We ran LAK on r2SCAN geometries on an O atom (bonded to 2 In and 1 Zn; 3.20 Å from the defect) at an O vacancy (charge 0; the missing O was bonded to 1 In and 2 Ga; nearest metals Ga at 1.7 Å, In at 1.9 Å, Ga at 2.4 Å, In at 3.3 Å and Ga at 3.4 Å) in amorphous phase of InGaZnO4 (3 K/ps quench) (remark: such values missed their lab check; a learned potential made the glass) and found that its ¹⁷O C_Q is 4.35 MHz.